MS1 predicts that Ti3VC2P2 (space group P3m1) (remark: doubtful: it includes the strain energy of another functional's geometry) has a heat of formation of -0.96 eV per atom.